{"compound": "SrZrO3-based perovskite alloy with 1 Sc on the Zr sublattice and 1 F on the O sublattice per 8 formula units", "system": "most favorable arrangement found, cell and ions relaxed, space group P1, referred to pseudo-cubic axes a ≤ b ≤ c", "method": "r²SCAN+rVV10", "remark": "not checked against measurements; the cell is polar, so this may be a frozen ferroelectric's response; includes local shifts around the defects", "ionic polarization from formal charges [μC/cm²]": 1.7}
{"compound": "bismuth- and fluorine-doped TiO2 anatase (1 Bi in place of titanium and 1 F in place of oxygen in 16 formula units)", "system": "minimum-energy configuration among those sampled, fully optimized, Pm symmetry, axes as in undistorted anatase, ordered a ≤ b", "method": "PBEsol", "remark": "not checked against measurements; functionals give different space groups; the cell is polar, so this may be a frozen ferroelectric's response; includes local shifts around the defects", "ionic polarization from formal charges [μC/cm²]": 2.0}
{"compound": "anatase TiO2 with 1 In for Ti and 1 V for Ti in 16 formula units", "system": "lowest arrangement found, stress-free, space group P1, the ideal anatase cell's axes a ≤ b", "method": "PBEsol", "remark": "not checked against measurements; the cell is polar, so this may be a frozen ferroelectric's response; includes local shifts around the defects", "ionic polarization from formal charges [μC/cm²]": 5.7}
{"compound": "Sc-doped rutile TiO2 with 2 Sc replacing Ti and 1 O vacancy per 8 formula units", "system": "(101) epilayer commensurately strained on IrO2, most stable atomic arrangement identified, sp. gr. P1, crystallographic axes of ideal rutile", "method": "LDA", "remark": "not checked against measurements; the film keeps a shear from its dopants' order; undoped rutile TiO2 comes out much too soft; includes local shifts around the defects", "ionic polarization from formal charges [μC/cm²]": 6.0}
{"compound": "(001) superlattice composed of the perovskites SrTiO3 and SrHfO3", "system": "stacking 2/2, all stresses relaxed, Pmc2₁ structure, pc axes, a no longer than b", "method": "r²SCAN+rVV10", "remark": "not checked against measurements; the cell is polar, so this may be a frozen ferroelectric's response; omits the quantum motion that keeps real SrTiO3 non-polar", "ionic polarization from formal charges [μC/cm²]": 12.5}
{"compound": "Al-doped rutile TiO2 with 2 Al replacing Ti and 1 O vacancy per 8 formula units", "system": "(101) film with 50% of its lattice mismatch to RuO2 taken up as strain, most stable arrangement identified, space group P1, axes as in ideal rutile", "method": "r²SCAN+rVV10", "remark": "not checked against measurements; the film keeps a shear from its dopants' order; undoped rutile TiO2 comes out much too soft; includes local shifts around the defects", "ionic polarization from formal charges [μC/cm²]": 12.1}
{"compound": "Ruddlesden-Popper Sr5Ti4O13 with 1 Ti replaced by Hf per 2 formula units", "system": "at zero stress, P1 phase, undistorted RP axes with a ≤ b", "method": "PBEsol", "remark": "not checked against measurements; functionals disagree on whether it's polar; the cell is polar, so this may be a frozen ferroelectric's response; includes local shifts around the defects", "ionic polarization from formal charges [μC/cm²]": 2.5}
{"compound": "BaTiO3-based perovskite alloy with 2 La on the Ba sublattice and 2 Sc on the Ti sublattice per 8 formula units", "system": "Cm (No. 8), single SQS cell at zero stress, a ≤ b ≤ c in the pseudocubic setting", "method": "LDA", "remark": "not checked against measurements; the cell is polar, so this may be a frozen ferroelectric's response; includes local shifts around the defects", "ionic polarization from formal charges [μC/cm²]": 19.4}
{"compound": "perovskite SrZrO3 with 2 La substituting for Sr and 1 Sr vacancy per 8 formula units", "system": "lowest-energy configuration found, zero stress, space group Pm, pseudocubic axes with a ≤ b ≤ c", "method": "PBEsol", "remark": "not checked against measurements; the cell is polar, so this may be a frozen ferroelectric's response; includes local shifts around the defects", "ionic polarization from formal charges [μC/cm²]": 4.4}
{"compound": "RbNbO3 with the perovskite structure", "system": "stress-free, space group Amm2, pseudocubic axes a ≤ b ≤ c", "method": "LDA", "remark": "not checked against measurements; the perovskite cell is probably only metastable; the soft mode is very sensitive to the pseudopotentials; the structure is a saddle, not a minimum", "ionic polarization from formal charges [μC/cm²]": 24.1}